Within r²SCAN+rVV10, a monolayer of InSe atop a polar Al2Te3 monolayer isostructural with α-In2Se3 (1×1 on 1×1 cells, the polar layer strained to fit) (remark: not checked against measurements) is found to have a biaxial strain of the α-In2Se3-type Al2Te3 layer of -1.95 %, a magnitude of the electrostatic potential step across a lone α-In2Se3-type Al2Te3 layer on this lattice of 1.472 V and an InSe layer biaxial strain of 0.00 %. a substrate-free HfO2 film with a thickness of 6 cation layers, cut parallel to the (010) plane of the polar Pca21 crystal (polar axis c, with 1 HCl taken up on each face per 26 Å² cell) was studied in HSE06 on r²SCAN+rVV10 geometries (remark: not checked against measurements), where its E_surf (mean of both faces, relative to the crystal and free HCl at 0 K) equals 0.76 J/m2, its relative energy (references: bulk monoclinic P21/c and free HCl, 0 K) equals 279.3 meV per cation, its polymorph energy of the bulk from which the slab was cut, measured from the monoclinic (P21/c) bulk equals 72.4 meV per cation and its adsorption energy per HCl relative to the bare film (negative if favorable) equals -1.926 eV. Within PBEsol on HSE06 geometries, a defect pair of an In-site vacancy and a Sn atom occupying an In lattice site in IGZO (No. 10) (Ga and Zn ordered in rows, charge -1, spin 1/2, on the In site with 6 O at a mean 2.19 Å and the In site with 6 O at a mean 2.19 Å, about C1 symmetry, nucleus: In with 6 O at 2.14 to 2.22 Å, 5.07 Å from the atom with the most spin) is found to have a ∫(ρ↑ − ρ↓) dV over the atom's Voronoi cell of 0.000 electrons. Within RPBE on r²SCAN geometries, a Cu atom occupying a C lattice site in tantalum carbide (No. 225) (remark: not checked against measurements) is found to have a Cu impurity formation energy, referenced to bulk Cu and diamond of 3.25 eV. Within RPBE//rev-vdW-DF2, the C(CH3)(O)CHCHCHCHCH ring adsorbed on Mo(110) (remark: the same calculation in rev-vdW-DF2 missed its lab check) is found to have a ΔE_f (vs. CH4(g), H2O(g), H2(g)) of 7.28 eV. A surface In atom (bonded to 6 O; 1.1 Å below the surface's top heavy atom; one of 3 alike) of clean bixbyite In2O3(111) surface was studied in r²SCAN+rVV10, where its smallest bond length d(In–O) equals 2.14 Å and its maximum In–O bond length equals 2.36 Å. monoclinic (P21/c) HfO2 with Y on 6.25% of the cation sites and compensating vacancies on 1.56% of the O sites (clamped to the polar phase's (001) plane at +2% biaxial strain, in its own lowest orientation, one quasi-random Hf30Y2O63 cell) was studied in r²SCAN+rVV10 (remark: not checked against measurements), where its orientationally averaged static dielectric constant, clamped cell equals 17.1, its static relative permittivity perpendicular to the film, strain fixed, long and twofold axes in-plane equals 19.3, its ⟨ε_∞⟩ equals 4.50, its smallest principal value of ε_r^S (static) equals 14.5, its intermediate principal static dielectric constant (strain-clamped) equals 17.4 and its largest principal static relative permittivity ε^S equals 19.4. Within LDA on r²SCAN geometries, shear displacement of 1/3[1-100] across the (0001) slip plane in aluminum nitride (No. 186) (in the glide set, with 2×10²⁰ free holes per cm³) (remark: not checked against measurements) is found to have a γ_us (normal relaxation only) of 2390 mJ/m² and a γ-surface energy at the full slip vector, atoms relaxed only perpendicular to the slip plane of 197 mJ/m². Within r²SCAN+rVV10, the rearranged hydroxylated (OH-terminated) hexagonal La2O3(0001) surface at an adsorbed HCl coverage of 6.7 nm⁻² (1.20 nm² cell) (remark: a rebuilt layer, which a real surface needn't reach; from a provisional projection) is found to have a bond-averaged ICOHP before surface treatment for the retained back bonds to lanthanum of a raised surface oxygen atom binding 1 added H of -3.73 eV and a ⟨ICOHP⟩ of intact O–La back bonds after modification (lifted surface O carrying 1 added H) of -2.71 eV. An O atom occupying a N lattice site in indium nitride (charge +1) was studied in HSE06 hybrid DFT, where its oxygen–indium distance for the 3 closest indium neighbors equals 2.23 Å, its stretching force constant between oxygen and each of its 3 nearest indium atoms equals 2.7 eV/Å², its 4th shortest O–In interatomic distance equals 2.25 Å and its spring constant along the line from oxygen to the 4th closest indium atom equals 2.4 eV/Å². Within HSE06 on r²SCAN geometries, heavily doped GaAs (F-43m) with 3.12% substitution of Ga by Zn ([Zn] = 6.9×10²⁰ cm⁻³) (periodic array of neutral dopants, at the undoped r2SCAN lattice, no spin-orbit coupling) (remark: this method missed its lab check) is found to have a calculated dopant-induced band-gap change ΔE_g between host-derived band edges of -0.034 eV. An In atom (bonded to 5 O; 3.03 Å from the defect) at an O vacancy holding two H (charge +2; as one H on metal and a hydroxyl; the missing O was bonded to 1 In, 1 Ga and 2 Zn; nearest metals Zn at 1.7 Å, Ga at 2.0 Å, Zn at 2.1 Å, In at 3.0 Å and Ga at 3.4 Å) in amorphous indium gallium zinc oxide with an atomic ratio of In:Ga:Zn = 3:1:2 was studied in r2SCAN meta-GGA (remark: such values missed their lab check, which had only other elements; a learned potential made the glass; includes a lasting rearrangement of the glass), where its indium-115 quadrupolar coupling C_Q equals 393 MHz and its electric-field-gradient (EFG) asymmetry η equals 0.46. amorphous TiN (without spin, neighbours within 0.45 Å of the summed covalent radii) was studied in r2SCAN meta-GGA (remark: a learned potential made the glass), where its average N–Ti bond length equals 2.11 Å and its mean bond length between neighboring titanium atoms equals 3.05 Å. Within ωB97M-V/SMD//B3LYP-D4, the aqueous cleavage of the Si-O bond of Si(C2H5)(OH)2-OSiH3 (a cluster model of a low-k film or a silane's monolayer) by HF2⁻ (3 further explicit waters, etchant at 1 mol/L, associative path) (remark: this method missed its lab check) is found to have a Gibbs free energy of association of the separated reactants into the reactant complex at 25 °C of 15.5 kJ/mol, an activation free energy from the separated reactants to the first transition state (Si–F bond formation) at 25 °C of 61.1 kJ/mol, a free energy of the adduct intermediate relative to the isolated reactants at 25 °C of 49.1 kJ/mol, a Gibbs energy of the Si–O cleavage/H-transfer transition state TS2 at 25 °C relative to the reactants at infinite separation of 60.7 kJ/mol and a product-complex free energy at 25 °C, referenced to the free reactants of 17.8 kJ/mol. interstitial H in amorphous In-Ga-Zn oxide (In:Ga:Zn = 5:1:6) (162-atom sample no. 7) was studied in DD-PBE0 (remark: a learned potential made the glass; the activation energy is too high, to judge by measurements), where its minimax barrier for long-range diffusion starting at the lowest-energy site, charge state +1 equals 1.23 eV. the gas-phase dissociation Hf(NH2)2(NMe2) → Hf(NH2)2 + NMe2 was studied in B2GP-PLYP-D3(BJ)//ωB97X-D3(BJ) (remark: not checked against measurements; the spin-orbit correction may lower a closed shell slightly too much), where its bond dissociation energy at 0 K equals 3.87 eV.